Simulation summary

formula, symmetry, system, functional, remark, result, measured
trigonal Hg15Ni13O28, P-3, -, r2SCAN, -, largest atomic magnetic moment 1.62 μB; saturation magnetic polarisation J_s 0.00 T; energy advantage of parallel spin alignment over the best alternative arrangement -36 meV per magnetic atom, -
Zr4CoPd4Pb4, P-43m, -, r2SCAN, -, mean atomic volume 21.0 Å³ per atom, -
trigonal Ge2O6Pb (11-22) surface, P-31m, -, r2SCAN, -, specific surface energy 1.29 J m-2, -
monazite-type lead chromate (100) surface, -, no spin, r2SCAN+rVV10, -, specific surface energy 0.40 J m-2, -
tetragonal Fe2N3Ti4, P4/mmm, -, PBEsol, -, crystallographic density D_x 6.27 g/cm3; energy relative to competing phases 19 meV atom⁻¹; density of states at the Fermi energy 0.24 per eV per atom, -
tetragonal Fe3Ge, I4/mmm, -, r2SCAN with spin-orbit coupling in second variation, -, orbital contribution μ_L to the moment of the most magnetic atom in r²SCAN 0.063 μB, -
hematite (ferric oxide), -, -, "HSE06 fit to orders, Monte Carlo", "classical, and 1070 K with the quantum factor", Néel temperature from HSE06 energy mapping 763 K, "Néel temperature = 948 K (α, weak ferromagnetism)"
D019 trititanium aluminide, -, -, r2SCAN, -, computed energy gap 0.00 eV, "band gap = 0 eV (metallic, no gap)"
tetragonal MoN7, P4mm, -, PBEsol, -, enthalpy of formation 0.33 eV/atom, -
hexagonal Cr5Si3, -, "double counting: fixed, bands: pbesol, kelvin: 600", "PBEsol+DMFT at 600 K with a fixed double counting, paramagnetic", -, DMFT spectral gap in the paramagnetic state 0.0 eV; DMFT mass renormalization 2.76; DMFT Sommerfeld coefficient per mole of formula units 79.2 mJ/(mol K²); maximum persistent local magnetic moment along one axis in the paramagnetic state (DMFT) 1.54 μB; largest DMFT instantaneous local moment m_inst along the spin quantisation axis 2.53 μB, "Cr5Si3 (I4/mcm): band gap = 0 eV (metallic, no gap)"
orthorhombic FeGaIr, Pnma, -, "PBEsol with spin-orbit coupling, self-consistent", -, self-consistent PBEsol magnetocrystalline anisotropy constant K 3.41 MJ/m³; magnetic anisotropy energy per magnetic site calculated self-consistently with PBEsol 0.861 meV, -
LaYFe2Si4, Amm2, -, r2SCAN, -, magnetic moment 0.00 μB/atom, -